Calculated properties

gas-phase electron-impact dissociative ionization YH + e⁻ → Y⁺ + H + 2e⁻ | B2GP-PLYP-D3(BJ)//ωB97X-D3(BJ) (remark: not checked against measurements; a ground state's spin is unsure) | thermochemical onset at 0 K: 8.86 eV
diamond cubic silicon, Te–vacancy pair (Te<sub>Si</sub>–V<sub>Si</sub>), μ<sub>tot</sub>(q = +1) = 1 μB, μ<sub>tot</sub>(q = 0) = 2 μB | HSE06 (remark: the spin is unsure; such values missed their lab check) | emission FWHM at 0 K for electron capture in charge state +1: 0.13 eV
*SiCl<sub>3</sub>N(C(CH<sub>3</sub>)(NCH<sub>3</sub>))(CH<sub>3</sub>) → *SiCl<sub>2</sub>N(C(CH<sub>3</sub>)(NCH<sub>3</sub>))(CH<sub>3</sub>) + *Cl on CoSi(100) (Co/Si-term.) | harmonic transition-state theory on rev-vdW-DF2 (remark: this method missed its lab check on barriers; DFT didn't follow the whole path) | log10 of the reverse reaction rate per site in s⁻¹ at unit coverages and 300 °C: -4.2 | log10 γ at 300 °C, γ = reaction probability per gas-surface collision: 0.0
(100)-oriented Si<sub>0.5</sub>Ge<sub>0.5</sub> in the 2×1 dimer reconstruction with one chemisorbed H at every dimer atom, F atom (in C4F6; bonded to C; F-C 1.34 Å; one of 3 alike) of reacted hexafluorobutadiene (inserted into a surface Ge-Si bond), surface coverage 0.82 nm⁻² | HSE06 ΔSCF on r²SCAN+rVV10 geometries (remark: not checked against measurements; one random arrangement of the alloy; other products may be lower) | E<sub>B</sub>(F 1s) − E<sub>B</sub>(F 1s of gaseous C<sub>4</sub>F<sub>6</sub>, site bonded to C at 1.35 Å): -1.79 eV
corundum (alumina), substitutional Nb on the Al site (Nb<sub>Al</sub>) | r2SCAN | QTAIM charge of the Nb atom with the defect in the +2 charge state: 2.92 e | QTAIM charge of the Nb atom with the defect in the +1 charge state: 2.50 e | QTAIM charge of the Nb atom with the defect in the 0 charge state: 2.02 e | QTAIM charge of the Nb atom with the defect in the -1 charge state: 1.48 e
defect complex V_O + 2 H near the heterointerface of an amorphous SiO<sub>2</sub> film on amorphous InGaZnO<sub>4</sub>, 0.3 Å into the a-SiO<sub>2</sub> from interface 1 | HISS (remark: one site in one model; a nearby site is lower; a lower state of another sort isn't counted; the passivant doesn't stay bonded at the defect; its depth differs with its charge; not checked against measurements) | E<sub>reaction</sub> (passivation, H<sub>2</sub> reservoir) at E<sub>F</sub> = E<sub>midgap</sub> of amorphous InGaZnO<sub>4</sub>, negative for exothermic: -2.52 eV
Σ3 (110)/(114)[1-10] asymmetric tilt grain boundary in rock-salt TiN | r2SCAN | d<sub>min</sub>(N-N): 2.57 angstrom | shortest N–Ti interatomic distance: 1.97 angstrom | d<sub>min</sub>(Ti-Ti): 2.88 angstrom
freestanding (011)-oriented Hf<sub>0.5</sub>Zr<sub>0.5</sub>O<sub>2</sub> thin film 8 cation layers thick, cut from the ferroelectric orthorhombic Pca2_1 phase, polar axis c, Hf and Zr in alternate planes, with 1 × (O replaced by NH) on each face per 37 Å² cell, faces named by its polarization as cut | one-shot HSE06 on r²SCAN+rVV10 orbitals and geometries (remark: not checked against measurements; the film left that phase as it relaxed, and what it became depends on the search) | slab excess energy over the bulk crystal and isolated NH<sub>3</sub> and H<sub>2</sub>O at 0 K, divided by the combined area of both faces: 1.739 J/m² | energy above the monoclinic bulk (space group P21/c), with NH<sub>3</sub> and H<sub>2</sub>O referenced to the free molecules at 0 K: 574.7 meV per cation
gaseous SiH3(OiPr)⁺, doublet, cation of: isopropoxysilane | ωB97X-D3(BJ) | largest angle subtended at Si by H and O: 104 degrees
monoclinic ZrO2 (space group P21/c), Se on O's site, on the 4e site with 3 Zr + 1 O neighbours at a mean 2.21 Å | HSE06 (remark: an unsure finite-size correction; the host's gap may be too narrow) | charge-state transition level (4+/6+) referenced to the VBM: 1.02 eV | charge-state transition level (4+/6+) under the CBM: 4.24 eV
gas-phase decomposition of the ScBr<sub>2</sub>(NH<sub>2</sub>)⁻ anion to NH<sub>2</sub>⁻ and neutral ScBr<sub>2</sub> | ωB97M-V//ωB97X-D3(BJ) (remark: not checked against measurements) | dissociation energy (T = 0 K): 4.89 eV
a single Ru adatom at an A step (with a square microfacet), with Mg in every third site of its edge, of Ru(0001) | transition-state theory on PBEsol (remark: the same calculation in r2SCAN+rVV10 missed its lab check on barriers; the adatom is metastable, as it's lower once it enters or rearranges the surface; the added element's arrangement is assumed) | k<sub>terrace</sub> per path for hopping (T = 25 °C): 0.0023 s⁻¹ | k<sub>terrace</sub> per path for hopping (T = 100 °C): 2.5 s⁻¹ | k<sub>terrace</sub> per path for hopping (T = 250 °C): 7400 s⁻¹ | k<sub>terrace</sub> per path for hopping (T = 400 °C): 620000 s⁻¹
interstitial oxygen at the (114)/[1-10] symmetric tilt boundary in MoSi<sub>2</sub> (C11b structure), areal solute density 1/0.81 nm⁻² | RPBE (remark: not checked against measurements; the fracture surfaces are metastable) | Rice-Wang strengthening energy per solute atom (positive = strengthening, negative = embrittling), solute in its most stable site on either fracture surface: -1.80 eV
a 6-atom Ni cluster on a free monolayer of MoS2, with one top S in 16 missing, unreacted with the surface | PBEsol (remark: the same calculation in r2SCAN+rVV10 missed its lab check; the program warned about an electronic state; the flat form isn't level) | energy of the heaped or upright form less the flat-lying form: 0.47 eV
InGaZnO<sub>4</sub>:Ta (R3m, 25% substitution on the In site, [Ta] = 3.1×10²¹ cm⁻³), Ga and Zn ordered into separate layers, periodic impurities in the neutral charge state, lattice vectors from r2SCAN before doping, SOC off | TASK on r²SCAN geometries (remark: not checked against measurements; dopant states pin the Fermi level, so the carrier count is an estimate) | dopant-induced energy shift of the lowest level arising from conduction-band-edge splitting in the majority-spin channel: -0.145 eV | percentage spectral weight in the lowest-lying majority-spin level of the split conduction band bottom: 83 % | doping-induced conduction band edge shift ΔE<sub>c</sub> for the second split level from the bottom (majority spin): 0.693 eV | spectral weight of the second-lowest level into which the conduction band edge splits (majority spin): 14 %
amorphous In-Ga-Zn-O (In:Ga:Zn = 2:2:1), O atom (bonded to 3 Ga at 1.88 to 1.98 Å), no defects, quench #2 | r²SCAN with semicore states (remark: such values missed their lab check; a learned potential made the glass) | ¹⁷O QCC (C_Q): 4.71 MHz